Calculations on a C atom (bonded to 3 H and C) of intact adsorbed SiMe3(OEt) on bare Mo(110) (coverage 0.89 per nm²) with RPBE ΔSCF on r2SCAN+rVV10 geometries (remark: its lab check passed, but had no case like this) yield a core-level C 1s binding energy (from the Fermi level, calibrated to one measured line) of 285.20 eV. Calculations on a C atom (in C4H11NSi; bonded to 3 H and C; C-C 1.52 Å) of reacted SiH3(NEt2) (split into C4H11NSi (on Al and Ru) and 2 × H (on Ru)) on bare RuAl(110) (coverage 1.00 per nm²) with RPBE ΔSCF on r2SCAN+rVV10 geometries (remark: its lab check passed, but had no case like this; other products may be lower; the hole is probably overscreened in this small cell; a charge-transfer final state, so the main line may lie higher) yield a core-level C 1s binding energy (from the Fermi level, calibrated to one measured line) of 285.35 eV. With HSE06 ΔSCF on r2SCAN+rVV10 geometries, we obtain for a C atom (bonded to 2 H, N and C; one of 4 alike) of intact adsorbed SiH2(NEt2)2 on pristine (0001) facet of α-phase Al2O3 (adsorbed at a surface density of 0.73 × 10¹⁴ per cm²) (remark: its lab check passed, but had no case like this; partly dissociated, with a bond stretched by over 18%) a core-level C 1s binding energy (from the vacuum level of the adsorbate-free surface, calibrated to one measured line) of 290.60 eV. Calculations on a C atom (bonded to 3 H and C; one of 2 alike) of intact adsorbed AlMe2(OiPr) on Ir(111)-(2×2) with 0.25 ML of O in fcc sites (adsorbed at a surface density of 0.98 × 10¹⁴ per cm²) with RPBE ΔSCF on r2SCAN+rVV10 geometries (remark: its lab check passed, but had no case like this; at best metastable, as a reacted form is lower) yield a core-level C 1s binding energy (from the Fermi level, calibrated to one measured line) of 283.93 eV. With PBEsol ΔSCF on r2SCAN+rVV10 geometries, we obtain for a C atom (bonded to 3 H and C) of intact adsorbed EtCOOH on pristine rhodium (111) substrate (adsorbed at a surface density of 1.01 × 10¹⁴ per cm²) (remark: its lab check passed, but had no case like this; the hole is probably overscreened in this small cell; a charge-transfer final state, so the main line may lie higher) a core-level C 1s binding energy (from the Fermi level, calibrated to one measured line) of 285.39 eV. Calculations on a C atom (in C4HF5, which has no bond to the surface; bonded to 2 F and C; one of 2 alike) of reacted hexafluorobutadiene (split into C4HF5 (with H from the slab, with no bond to the surface) and HF (with H from the slab, with no bond to the surface)) on O/TiN(111) (1 ML in bulk-continuation N sites, 1/3 of the O present as OH) (adsorbed at a surface density of 1.08 × 10¹⁴ per cm²) with PBEsol ΔSCF on r2SCAN+rVV10 geometries (remark: its lab check passed, but had no case like this; an idealized termination; other products may be lower; a charge-transfer final state, so the main line may lie higher) yield a core-level C 1s binding energy (from the Fermi level, calibrated to one measured line) of 288.49 eV. Calculations on a C atom (bonded to H, N and 2 C; one of 2 alike) of gaseous diisopropylamine (HNiPr2) (molecule in vacuo) with r2SCAN ΔSCF on r2SCAN+rVV10 geometries yield a core-level C 1s binding energy (from the vacuum level, calibrated to one measured line) of 291.16 eV, a core-level C 1s binding-energy shift (relative to C bonded to 4 H in gaseous CH4) of 0.32 eV, an initial-state part of the C 1s shift (relative to C bonded to 4 H in gaseous CH4) of 1.29 eV and a final-state (screening) part of the C 1s shift (relative to C bonded to 4 H in gaseous CH4) of -0.97 eV. Calculations on a C atom (in C2H5S; bonded to 3 H and C) of the adsorbed product of the step OH* + EtSH → SEt* + H2O on surface-hydroxylated m-HfO2(-111) (2.3 OH_t and 2.3 OH_br per nm²) (adsorbed at a surface density of 0.76 × 10¹⁴ per cm²) with HSE06 ΔSCF on r2SCAN+rVV10 geometries (remark: its lab check passed, but had no case like this; the product may have lower forms) yield a core-level C 1s binding energy (from the vacuum level of the adsorbate-free surface, calibrated to one measured line) of 289.68 eV. Calculations on a C atom (in C9H16HfN2; bonded to H, 2 C and Hf; one of 5 alike) of the adsorbed product of the step O-Hf(C5H5)(NMe2)2* + H → O-Hf(C5H5)(NMe2)(NMeCH2)* + H2 (earlier: HfCp(NMe2)3 binds at O-H and loses NMe2 as HNMe2) on SiO2(101) (α-cristobalite, single SiOH: 4.9 nm⁻²) (adsorbed at a surface density of 0.61 × 10¹⁴ per cm²) with PBEsol ΔSCF on r2SCAN+rVV10 geometries (remark: its lab check passed, but had no case like this; the product may have lower forms) yield a core-level C 1s binding energy (from the vacuum level of the adsorbate-free surface, calibrated to one measured line) of 290.14 eV. With RPBE ΔSCF on r2SCAN+rVV10 geometries, we obtain for a C atom (bonded to H, 2 C and Co; one of 5 alike) of intact adsorbed CoCp(CO)2 on pristine ruthenium (0001) substrate (adsorbed at a surface density of 0.99 × 10¹⁴ per cm²) (remark: its lab check passed, but had no case like this; at best metastable, as a reacted form is lower) a core-level C 1s binding energy (from the Fermi level, calibrated to one measured line) of 284.43 eV. With r2SCAN ΔSCF on r2SCAN+rVV10 geometries, we obtain for a C atom (bonded to 2 H, C and In; one of 3 alike) of gaseous triethylindium (InEt3) (molecule in vacuo) (remark: its lab check passed, but lacked some of these elements) a core-level C 1s binding energy (from the vacuum level, calibrated to one measured line) of 289.26 eV, a core-level C 1s binding-energy shift (relative to C bonded to 4 H in gaseous CH4) of -1.58 eV, an initial-state part of the C 1s shift (relative to C bonded to 4 H in gaseous CH4) of 0.06 eV and a final-state (screening) part of the C 1s shift (relative to C bonded to 4 H in gaseous CH4) of -1.64 eV. With r2SCAN ΔSCF on r2SCAN+rVV10 geometries, we obtain for a C atom (in CH3; bonded to 3 H, and to Ga of the surface) of the adsorbed product of the step AlMe2* → AlMe* + Me* (earlier: AlMe3 monomer dissociates at its bond to Me) on bare amorphous InGaZnO4 substrate (adsorbed at a surface density of 0.86 × 10¹⁴ per cm²) (remark: its lab check passed, but had no case like this; one small patch, and a learned potential made the glass; the product may have lower forms) a core-level C 1s binding energy (from the vacuum level of the adsorbate-free surface, calibrated to one measured line) of 289.65 eV. With HSE06 ΔSCF on r2SCAN+rVV10 geometries, we obtain for a C atom (in C3H9Si; bonded to 3 H and Si; one of 3 alike) of the adsorbed product of the step SiMe3(NMe2) → SiMe3* + NMe2* on pristine p(2×2)-reconstructed Si(100) with buckled dimers (adsorbed at a surface density of 0.85 × 10¹⁴ per cm²) (remark: its lab check passed, but had no case like this; the product may have lower forms) a core-level C 1s binding energy (from the vacuum level of the adsorbate-free surface, calibrated to one measured line) of 289.24 eV. With r2SCAN ΔSCF on r2SCAN+rVV10 geometries, we obtain for a C atom (bonded to O and 2 F) of gaseous carbonyl fluoride (COF2) (molecule in vacuo) a core-level C 1s binding energy (from the vacuum level, calibrated to one measured line) of 299.54 eV, a core-level C 1s binding-energy shift (relative to C bonded to 4 H in gaseous CH4) of 8.70 eV, an initial-state part of the C 1s shift (relative to C bonded to 4 H in gaseous CH4) of 7.85 eV and a final-state (screening) part of the C 1s shift (relative to C bonded to 4 H in gaseous CH4) of 0.85 eV. Calculations on a C atom (in CH2F; bonded to 2 H and F, and to Si of the surface) of reacted CH2F2 (split into CH2F (on Si) and F (on Si)) on clean (010) face of orthorhombic NiSi (Pnma, shortest axis b) (adsorbed at a surface density of 0.89 × 10¹⁴ per cm²) with PBEsol ΔSCF on r2SCAN+rVV10 geometries (remark: its lab check passed, but had no case like this; the thin slab distorts; the surface is metastable, as it has a lower form; other products may be lower) yield a core-level C 1s binding energy (from the Fermi level, calibrated to one measured line) of 285.47 eV. With r2SCAN ΔSCF on r2SCAN+rVV10 geometries, we obtain for a C atom (in C5H9O2; bonded to 3 H and C; one of 2 alike) of reacted acetylacetone (enol) (turned into C5H9O2 (with H from the slab, on Si)) on Si0.5Ge0.5(100)-(2×1), with one H on each dimer atom (coverage 0.82 per nm²) (remark: one random arrangement of the alloy; other products may be lower) a core-level C 1s binding energy (from the vacuum level of the adsorbate-free surface, calibrated to one measured line) of 289.23 eV. Calculations on a C atom (in C2H5; bonded to 2 H and C, and to Si of the surface) of reacted ZnEt2 (split into C2H5Zn (on Co and Si) and C2H5 (on Si)) on clean Si-Co-Si trilayer-terminated CoSi2(111) (adsorbed at a surface density of 0.91 × 10¹⁴ per cm²) with RPBE ΔSCF on r2SCAN+rVV10 geometries (remark: its lab check passed, but had no case like this; other products may be lower) yield a core-level C 1s binding energy (from the Fermi level, calibrated to one measured line) of 283.35 eV. With r2SCAN ΔSCF on r2SCAN+rVV10 geometries, we obtain for a C atom (bonded to H and 2 O) of gaseous formic acid (HCOOH) (molecule in vacuo) a core-level C 1s binding energy (from the vacuum level, calibrated to one measured line) of 295.73 eV, a core-level C 1s binding-energy shift (relative to C bonded to 4 H in gaseous CH4) of 4.89 eV, an initial-state part of the C 1s shift (relative to C bonded to 4 H in gaseous CH4) of 4.52 eV and a final-state (screening) part of the C 1s shift (relative to C bonded to 4 H in gaseous CH4) of 0.37 eV. Calculations on a C atom (bonded to 3 H, and to Si of the surface) of intact adsorbed InMe3 on bare β-Si3N4 (0001) surface (adsorbed at a surface density of 0.67 × 10¹⁴ per cm²) with PBEsol ΔSCF on r2SCAN+rVV10 geometries (remark: its lab check passed, but had no case like this; the surface is metastable, as it has a lower form; partly dissociated, with a bond stretched by over 18%; at best metastable, as a reacted form is lower) yield a core-level C 1s binding energy (from the vacuum level of the adsorbate-free surface, calibrated to one measured line) of 289.75 eV. Calculations on a C atom (in C5H7O2; bonded to O and 2 C; one of 2 alike) of reacted acetylacetone (enol) (split into C5H7O2 (on Zr) and H (on O)) on hydroxylated monoclinic ZrO2(-111), with 4.5 bridging OH per nm² (coverage 0.75 per nm²) with r2SCAN ΔSCF on r2SCAN+rVV10 geometries (remark: its lab check passed, but had no case like this; other products may be lower; less sure, as electrons probably drifted into a level that the hole pulls down) yield a core-level C 1s binding energy (from the vacuum level of the adsorbate-free surface, calibrated to one measured line) of 291.71 eV. With RPBE ΔSCF on r2SCAN+rVV10 geometries, we obtain for a C atom (bonded to 3 H and Si; one of 3 alike) of gaseous vinyltrimethylsilane (SiMe3(vinyl)) (molecule in vacuo) a core-level C 1s binding energy (from the vacuum level, calibrated to one measured line) of 289.71 eV and a core-level C 1s binding-energy shift (relative to C bonded to 4 H in gaseous CH4) of -1.13 eV. With PBEsol ΔSCF on r2SCAN+rVV10 geometries, we obtain for a C atom (bonded to 3 H and O; one of 4 alike) of gaseous tetramethoxozirconium (Zr(OMe)4) (molecule in vacuo) (remark: its lab check passed, but lacked some of these elements) a core-level C 1s binding energy (from the vacuum level, calibrated to one measured line) of 291.86 eV and a core-level C 1s binding-energy shift (relative to C bonded to 4 H in gaseous CH4) of 1.02 eV. Calculations on a C atom (in C6H6N; bonded to H and 2 C, and to 2 Co of the surface) of the adsorbed product of the step aniline → NHPh* + H* (aniline dissociates at a bond to H) on pristine cobalt (0001) substrate (adsorbed at a surface density of 1.19 × 10¹⁴ per cm²) with r2SCAN ΔSCF on r2SCAN+rVV10 geometries (remark: its lab check passed, but had no case like this; the product may have lower forms) yield a core-level C 1s binding energy (from the Fermi level, calibrated to one measured line) of 284.70 eV. With PBEsol ΔSCF on r2SCAN+rVV10 geometries, we obtain for a C atom (in C3H9Si; bonded to 3 H and Si; one of 2 alike) of reacted SiMe3Cl (split into C3H9Si (on Al and N) and Cl (on Al)) on clean AlN(10-10) slab (adsorbed at a surface density of 1.08 × 10¹⁴ per cm²) (remark: its lab check passed, but had no case like this; other products may be lower) a core-level C 1s binding energy (from the vacuum level of the adsorbate-free surface, calibrated to one measured line) of 288.86 eV. Calculations on a C atom (bonded to O and 2 C; C-O 1.25 Å, C-C 1.43 to 1.50 Å) of gaseous acetylacetone (enol) (Hacac) (molecule in vacuo) with PBEsol ΔSCF on r2SCAN+rVV10 geometries yield a core-level C 1s binding energy (from the vacuum level, calibrated to one measured line) of 292.84 eV and a core-level C 1s binding-energy shift (relative to C bonded to 4 H in gaseous CH4) of 2.00 eV. With HSE06 ΔSCF on r2SCAN+rVV10 geometries, we obtain for a C atom (in C6H18HfN3; bonded to 3 H and N; one of 6 alike) of the adsorbed product of the step Hf(NMe2)4 → Hf(NMe2)3* + NMe2* on bare wurtzite ZnO(10-10) (coverage 0.75 per nm²) (remark: its lab check passed, but had no case like this; the product may have lower forms) a core-level C 1s binding energy (from the vacuum level of the adsorbate-free surface, calibrated to one measured line) of 290.81 eV. Calculations on a C atom (in C2H6In; bonded to 3 H and In; one of 2 alike) of reacted InMe3 (split into C2H6In (on Al) and CH3 (on Al)) on pristine aluminum (111) substrate (adsorbed at a surface density of 0.91 × 10¹⁴ per cm²) with RPBE ΔSCF on r2SCAN+rVV10 geometries (remark: its lab check passed, but had no case like this; other products may be lower) yield a core-level C 1s binding energy (from the Fermi level, calibrated to one measured line) of 283.39 eV.